Computed values

* Y4Ni3ZrO14 [R-3m]: r2SCAN+U net spin moment 0.00 μB per atom
* CaSn2O5 [Cmcm]: HSE06 hybrid DFT ΔHf -1.99 eV per atom
* yttrium oxyselenide (Y2O2Se) [P63/mmc]: r2SCAN+rVV10 calculated E_gap 2.44 eV
* OsGaAl [Fdd2]: r2SCAN meta-GGA calculated density 11.41 g/cc, formation energy with respect to competing phases 20 meV atom⁻¹, crystal binding energy relative to isolated atoms 5.28 eV per atom
* Cs2PbGe [P-42c]: r2SCAN meta-GGA ΔHf -0.35 eV per atom
* Na4CoGa3O8 [R-3m]: r2SCAN+rVV10 cell volume per atom 9.7 Å^3/atom
* MgCd3Sb2As6 [P1], (1-11) surface: r2SCAN+rVV10 specific surface energy 0.64 J/m2
* MgP4Te [P21]: an independent-particle absorption spectrum (r2SCAN+rVV10, shifted to HSE06's gap) calculated energy of the absorption threshold above the fundamental gap 0.00 eV, birefringence at a wavelength of 589 nm 0.218, index of refraction at 589 nm 3.07